Task: estimate the GGA-PBE result for a neutral interstitial nitrogen atom (N_i) in Nb (32 atoms per supercell).
Answer: density of states within about 0.4 eV of the Fermi energy 1.175 states/eV per atom

Task: estimate the DFT-LDA result for a tungsten atom occupying a zirconium lattice site (WZr) in monoclinic ZrTi3Si4 [No. 6] (1 of 4 replaced).
Answer: density of states within about 0.4 eV of the Fermi energy 0.407 states/eV per atom